Simulation summary

With HISS, we obtain for a nanosheet of zirconium iodide ZrI2 (remark: doubtful: the step to a band edge, which was taken from another method's bands, may not hold here) a computed widest gap near the Fermi level of 0.829 eV and a computed gap between filled and empty levels of 0.829 eV.
With PET-OMat-S (machine-learned potential), we obtain for a tin dopant on an indium site in Ni3Sn-type Ti3In (1 in 6) a substitution energy of -0.7 eV.
With DFT-r2SCAN, we obtain for the Y5GeTe4 (0 0 1) surface (space group I4/m) (6.0 Å film) a density of states within about 0.2 eV of the Fermi level of 0.519 states/eV per atom.
Calculations on the (11-20) face of cesium strontium bromide CsSrBr3 (space group R3c) (12.5 Å film) with DFT-PBEsol yield an ionization energy of 6.5 eV.
With DFT-r2SCAN, we obtain for a neutral Zr-on-Mg antisite (site 1 of 3) in Mg3ZrIr4 (space group P4/mmm) (32-atom cell, from the pure elements) a formation energy of -1.9 eV.
With DFT-r2SCAN, we obtain for a titanium dopant on a tantalum site in intermetallic TaPd2 (space group Immm) (1 in 9) a density of states within about 0.4 eV of the Fermi level of 0.570 states/eV per atom.
With r2SCAN+SOC, we obtain for the (11-20) face of calcium silver gold arsenide Ca2AgAuAs2 (space group P-6m2) (6.6 Å film) (remark: doubtful: it includes the strain energy of another functional's geometry) a surface energy of 0.9 J/m².
With PBEsol+U+SOC, we obtain for a (10-10) surface slab of intermetallic PrCd2 (about 9 Å thick, with Li for the outermost Cd) a work function of 3.5 eV.